Calculated properties

a Ti monomer on Ru(10-10) was studied in DFT-PBEsol, where its shortest distance to an Ru atom at the most stable adsorption site equals 2.43 Å, its perpendicular height over the clean surface's highest atom, in the most favorable site equals 1.35 Å, its Bader charge q in the most favorable site equals 1.09 e and its absolute Hirshfeld spin moment of the adatom at its most stable site equals 0.00 Bohr magnetons.